Computed values

crystal & symmetry & theory & net magnetisation with non-collinear spins allowed [μB per formula unit] \\
\hline
CuCoO$_2$ & No. 29 & r²SCAN+U, by a search for non-collinear orders & 0.00 \\
Zn$_3$Mn$_5$O$_8$ & No. 186 & r²SCAN+U, by a search for non-collinear orders & 2.51 \\